Calculated properties

Within r2SCAN+rVV10, WO2Cl2 (Fmm2) (no spin) is found to have a rigidity modulus of 18.8 GPa and a modulus of elasticity in tension of 47.5 GPa. CsPS₃ (C222₁, no. 20) was studied in r2SCAN+rVV10, where its average volume per atom equals 28.5 Å3/atom.